Computed values

- InGaZnO4 in the amorphous phase, In atom (neighbours O at 2.09, 2.12, 2.21, 2.22, 2.24 and 2.25 Å; nearest metal Zn at 2.97 Å; 6.19 Å from the defect) at an O vacancy (charge +1; the missing O was bonded to 2 Ga and 1 Zn; nearest metals Ga at 2.3 Å, Zn at 2.7 Å, Ga at 3.2 Å, Ga at 3.3 Å and Zn at 3.5 Å): r²SCAN (remark: not checked against measurements; a learned potential made the glass; this method's Ga and In couplings were 30 to 70% too small in two measured radicals; the isotropic part lacks core polarization; this form is never the stable one in HSE06) ¹¹⁵In isotropic hyperfine coupling constant 33.9 MHz, smallest-magnitude eigenvalue of the In-115 hyperfine matrix 33.3 MHz, middle eigenvalue of the In-115 hyperfine matrix (ordered by magnitude) 33.3 MHz, ¹¹⁵In HFCC (largest-magnitude principal component) 35.2 MHz